Compound & Case & Functional & Remark & Result \\
\hline
aqueous oxidation of the Ge-Si bond of Ge(OH)-Si at a corner of a ten-atom cage cut from silicon and capped with H, as on a (111) face, with Si elsewhere (a cluster model of SiGe) by H2O2 & 3 further explicit waters, etchant at 1 mol/L, multistep oxidation & r2SCAN-D4/SMD//B3LYP-D4 & this method missed its lab check; the change with temperature is unreliable; ωB97M-V's barriers for Ge and SiGe are far above those from measured etch rates & log10 of the Eyring rate per bond in s⁻¹ (80 °C, 1 mol/L of etchant) 0.2 \\
amorphous In-Zn oxide (In:Zn = 1:2) & Zn atom (neighbours O at 1.90, 1.91 and 1.93 Å; nearest metal Zn at 2.97 Å; 2.21 Å from the defect) at an O vacancy (charge +2; the missing O was bonded to 3 In and 1 Zn; nearest metals In at 2.2 Å, Zn at 2.2 Å, In at 2.5 Å, In at 2.5 Å and Zn at 3.2 Å) & r2SCAN ΔSCF & not checked against measurements; a learned potential made the glass; includes a lasting rearrangement of the glass; without the cell's charged background, about 0.2 eV higher per unit of positive charge & core-level Zn 2p binding-energy shift (relative to its element's mean in the defect-free film) 0.68 eV \\